With rev-vdW-DF2 with HSE06 band edges, we obtain for a lanthanum atom occupying an aluminum lattice site in ordered AlSb0.75As0.25 (P-43m) (chemically ordered alloy, elemental reservoirs (Δμ_i = 0 for all species)) (remark: not converged with the cell's size; not checked against measurements) a midgap formation energy of 0.17 eV and an energetically most favorable charge state, Fermi level halfway between VBM and CBM of 0.00 e. Calculations on Y on Sn's site in Zn2SnO4 (P4122) (with the pure elements as reservoirs) with rev-vdW-DF2 with HSE06 band edges (remark: not checked against measurements) yield a midgap formation energy of -2.64 eV and an energetically most favorable charge state, Fermi level halfway between VBM and CBM of -1 e.